Computed values

* TbGaAl (space group P-6m2): DFT (r2SCAN) resistivity at 300 K of a square wire 8 nm wide in r2SCAN 36.7 μΩ cm
* TbB2C (space group Pbam): DFT (r2SCAN) resistivity at 300 K of a square wire 8 nm wide in r2SCAN 41.1 μΩ cm
* CaF2-type NiSi2: DFT (r2SCAN) resistivity at 300 K of a square wire 8 nm wide in r2SCAN 23.1 μΩ cm
* PdGaO2 (space group P63/mmc): DFT (r2SCAN) resistivity at 300 K of a square wire 8 nm wide in r2SCAN 12.9 μΩ cm
* ScNi2CuBe2 intermetallic (space group Cmmm): DFT (r2SCAN) resistivity at 300 K of a square wire 8 nm wide in r2SCAN 14.9 μΩ cm
* cubic ZrC: DFT (r2SCAN) resistivity at 300 K of a square wire 8 nm wide in r2SCAN 46.4 μΩ cm